DFT-r2SCAN gives ThZr2Ge2N (space group #59) a volume of 18 Å^3/atom. DFT-r2SCAN gives Pt5Ge2 (space group C2/c) a volume of 16 Å^3/atom. Experimentally, NiSi (Pnma) has a Young's modulus of 132 GPa (average in polycrystalline thin film). DFT-PBEsol gives MnP-type nickel monosilicide (space group #62) a shear modulus of 89 GPa and a Young's modulus E of 229 GPa. DFT-PBEsol predicts that Nb4O5 (space group #87) has a volumetric mass density of 7.76 g/cm³, a formation energy with respect to competing phases of 251 meV atom⁻¹ and a D(E_F) of 0.30 per eV per atom.